DFT results

[r²SCAN+D3(BJ)] Mo2TiVSe8 in Pmm2: net magnetic moment μ = 0.07 μB/atom
[BEEF-vdW] FePd4Ni4 in I4/mmm: density of states N(E) averaged over approximately E_F ± 0.2 eV = 1.025 states/eV per atom, spin polarization near the Fermi level = -71.97 %, maximum atom-resolved spin moment = 3.143 Bohr magnetons
[r²SCAN] CoPd2 in C2/m, ferromagnetic (010) sheets with alternating magnetization: mass per unit volume = 10.71 g/cm^3, nearest-neighbor distance averaged over all atoms = 2.591 Å
[r²SCAN] Ga3BN3P in Cm, cell parameters taken from Al3BN3P: nearest-neighbor distance averaged over all atoms = 1.803 Å
[r²SCAN] SrPb2Br6 in R-3m (remark: doubtful: it includes the strain energy of another functional's geometry): ΔE_f = -1.63 eV per atom
[PET-OMat-S (machine-learned potential)] Y3Cd4Al2 in C2/m: wavenumber of the lowest-lying optical phonon at the Brillouin zone centre (negative if imaginary) = 40.67 cm-1
[B1WC] MgHg3SeTe3 in R3m: theoretical lowest direct bandgap = 0.451 eV
[SevenNet-0 (machine-learned potential)] BaRuSbO6 in P312: wavenumber of the lowest-lying optical phonon at the Brillouin zone centre (negative if imaginary) = 84.68 cm-1
[HSE06+D3] gold(III) chloride in P21/c: theoretical VBM–CBM gap = 2.60 eV
[PET-MAD-S 1.6 (machine-learned potential)] Nb5Mo3 in P4/mmm: wavenumber of the lowest-lying optical phonon at the Brillouin zone centre (negative if imaginary) = 50.97 cm-1
[r²SCAN] Sr6ZnGa in Cmmm: mass per unit volume = 3.278 g/cm^3, nearest-neighbor distance averaged over all atoms = 3.522 Å, unit cell dimension a = 7.985 Å, cell length b = 20.83 Å, c = 4.025 Å, average of the 8 shortest interatomic distances from the Ga site = 3.360 Å
[MACE-MPA-0 (machine-learned potential)] Sn3GeSe4 in P2/c (remark: without LO-TO splitting): top zone-centre optical mode = 145 cm-1